DFT results

Crystal	System	Method	Remark	Result
amorphous Si3N4 with 4.3 NH2 and 4.3 NH per nm²	tricarbonyl(trimethylenemethane)ruthenium adsorbed on a full inhibitor layer of CF3COOH (bound by CF3COOH + NH2* → C2O2F3* + NH3; 3.4 per nm²), less one molecule per cell,, 1.16 nm² cell	r2SCAN+rVV10	one patch of a glass that a learned potential made; the slab has a lower form	nearest-neighbor distance from the molecule's O to surface Si 3.26 Å; height of the precursor Ru atom above the topmost heavy atom of the undisturbed layer -0.4 Å; Bader charge of the adsorbate 0.01 e
clean C54-TiSi2(001) surface	acetic acid adsorbed, slab cell with a surface area of 1.57 nm²	r2SCAN+rVV10	includes a rearrangement of the surface; the slab has a lower form	nearest-neighbor distance from the molecule's O to surface Si 1.83 Å; nearest-neighbor distance from the molecule's C to surface Si 1.98 Å; nearest-neighbor distance from the molecule's O to surface Ti 2.15 Å; maximum relative elongation of the molecule's C–O bonds on adsorption 18 %; Bader charge of the adsorbate -1.53 e